r²SCAN on HSE06 geometries run on aluminum nitride, pair made of a N vacancy and a Ge-for-Al substitution, charge -1, spin 1/2, about Cs symmetry, nucleus: N with 3 Al at 1.87 to 1.90 Å and 1 Ge at 2.01 Å, 4.37 Å from the atom with the most spin, mean of 2 alike (remark: this charge is never the stable one) finished: ¹⁴N nuclear quadrupole coupling constant = 1.34 MHz, spin density integrated over the atom's Voronoi cell = 0.028 electrons